K6CuSi2O8 (P-1) was studied in r²SCAN+U, where its mean Cu spin moment together with the spin it induces in its surroundings equals 1 μ_B. Rb3Mn2Cl8 (C2/m) was studied in r2SCAN, where its mean Mn spin moment together with the spin it induces in its surroundings equals 4.49 μ_B. Within r²SCAN+U, YVO3 (P63cm) is found to have a mean V spin moment together with the spin it induces in its surroundings of 2 μ_B. Sc6RuGe2 (P-62m) was studied in r2SCAN, where its mean Ru spin moment together with the spin it induces in its surroundings equals 0.07 μ_B. Within r²SCAN+U, CrSn(SO4)2 (C2/m) is found to have a mean Cr spin moment together with the spin it induces in its surroundings of 4 μ_B. EuHfSi2O7 (C2) was studied in r²SCAN+U, where its mean Eu spin moment together with the spin it induces in its surroundings equals 6.99 μ_B. Within r2SCAN, Na3AgF6 (P21/c) is found to have a mean Ag spin moment together with the spin it induces in its surroundings of 2 μ_B. CrV3(PO4)6 (R3) was studied in r²SCAN+U, where its mean Cr spin moment together with the spin it induces in its surroundings equals 3 μ_B. chromium nitride (CrN) (Immm) was studied in r2SCAN, where its mean Cr spin moment together with the spin it induces in its surroundings equals 2.67 μ_B. Within r2SCAN, Ti4Co2Pt3 (P-3m1) is found to have a mean Co spin moment together with the spin it induces in its surroundings of 1.86 μ_B. K3Mg2NiF9 (P-3m1) was studied in r²SCAN+U, where its mean Ni spin moment together with the spin it induces in its surroundings equals 2 μ_B. ScWCr (Imma) was studied in r2SCAN, where its mean Cr spin moment together with the spin it induces in its surroundings equals 2.22 μ_B.